Simulation summary

Ba₂ZrTiO₆ (space group No. 38) by MACE-MPA-0 (machine-learned potential) → V/N 15 A^3/atom
LaYAl₂O₆ (space group No. 121), biaxial ε_∥ = +1%, (100) plane by DFT-PBEsol → V/N 11 A^3/atom
Cu₂CdSnO₄ (space group No. 12), biaxial ε_∥ = -3.6%, (100) plane by SevenNet-0+D3(BJ) (machine-learned potential) → V/N 13 A^3/atom
LaYN2 (space group P-1) by DFT-PBE → V/N 17 A^3/atom